First-principles data

Calculations on tetragonal As2 Ca1 Co2 (I4/mmm) with HISS yield a computed energy gap of 0.00 eV.

With HSE06 hybrid DFT, we obtain for rhombohedral Li1 O6 Pb2 Sc1 (R3) a computed energy gap of 2.22 eV.

With DFT (PBEsol), we obtain for TaNbS5 (Immm) a computed energy gap of 0.00 eV.

With PBEsol+D3, we obtain for cubic Bi1 Hg1 Na1 Sr1 (F-43m) ((001) biaxial strain, ε = -4.5%) a computed energy gap of 0.00 eV.

With WC, we obtain for Y3Co2In3 (P-62m) a computed energy gap of 0.00 eV.

Calculations on In2AlAs3 (Cm) with DFT-LDA yield a computed energy gap of 0.17 eV.

With DD-r2SCANH+SOC, we obtain for tetragonal C₃H₉In (P4₂/n) (at p = 4.5 GPa) a computed energy gap of 6.02 eV.

With HSE12s, we obtain for rhombohedral Au1 Cd6 (R-3) a computed energy gap of 0.00 eV.